SnSiO$_{4}$ (I4$_{1}$md, no. 109) was studied in SevenNet-0 (machine-learned potential), where its formation energy equals -2.0 eV/atom.

The (001) surface of GeSi2 (C2/m) (19.2 Å film, hydrogen-capped) was studied in HSE06@PBE, where its calculated band gap equals 1.4 eV.

Within PBE+U, V$_\text{Y}$ (q = 0) in orthorhombic YNiO$_{3}$ perovskite (40-site supercell) is found to have a net spin moment of the cell of 5 μB and a largest spin moment on one atom of 1.126 μB.

Within PBEsol+D3(BJ), a sheet of Sb2Te3 (R-3m) (3 layers) is found to have a calculated band gap of 0.3 eV. Experiment gives bulk Sb2Te3 (rhombohedral, R-3m) a band gap of 0.3 eV.